DFT results

* Ca$_4$Tm$_2$Pb$_2$CO (space group P4/mmm): revTPSS (remark: 4f moments left out) net moment 0.00 μB per atom
* IrP2 (space group C2/c): DFT (r2SCAN) net moment 0.00 μB per atom